| compound | space group | case | theory | remark | result | lab value |
|---|---|---|---|---|---|---|
| LaAuAl3 | I4mm | - | RPBE | - | average DOS within approximately ±0.2 eV of the Fermi level 0.263 states/eV per atom | - |
| AsN (arsenic nitride) | Cmc2_1, No. 36 | - | rev-vdW-DF2 | - | volume per atom 14.9 A^3/atom | - |
| HfSnS4 | Cmmm, No. 65 | external pressure of 1.5 GPa | LAK | doubtful: the gap is so narrow that the bands may be crossed or inverted | calculated band gap E_g 0.11 eV | - |
| MgZnSn4O10 | Amm2 | +1% biaxial strain in the (001) plane | r2SCAN | - | strain-induced change in total energy 2.024 meV per atom; half-trace of the in-plane stress tensor (compression negative) 2.689 GPa | - |
| AsSbSTe2 | R3m | - | PBE+D3(BJ) | without LO-TO splitting | ω_max(Γ) 213 1/cm | - |
| PdNiSi2 | Pmn2_1, No. 31 | [001] axis strained uniaxially by -1% | PBEsol | - | average DOS within approximately ±0.2 eV of the Fermi level 0.278 states/eV per atom; strain-induced change in total energy 0.465 meV per atom; uniaxial stress σ (positive in tension) -1.178 GPa | - |
| bcc iron | Im-3m, No. 229 | - | PBE | - | lattice parameter a 2.829 Å; density 8.195 g/cm³; mean nearest-neighbor separation 2.450 Å; shortest Fe nearest-neighbour distance 2.450 Å; distance from Fe to its farthest first-shell neighbor 2.450 Å | a = 2.866 Å (α (bcc), 298 K), density = 7.9 g/cm³ (bcc, 298 K) |
| KLaAsCl | R3m, No. 160 | - | PBEsol | - | density 3.849 g/cm³; mean nearest-neighbor separation 3.050 Å; lattice parameter a 4.406 Å; cell length c 22.21 Å; mean K-site bond distance (CN = 6) 3.301 Å | - |